With r2SCAN, we obtain for a substitutional Mg impurity ($\mathrm{Mg_{Sb}}$) in rhombohedral Sb (site fraction 1/32) a lattice constant a of 4.311 Å, a lattice constant c of 11.73 Å, a mean distance from the doped site to its 6 nearest neighbours of 3.137 Å and a change in volume per atom of -0.358 %.
Calculations on MgV2O2F8 (C2/m) with r2SCAN+D3(BJ) yield a mean spacing of the layers of 6.685 Å.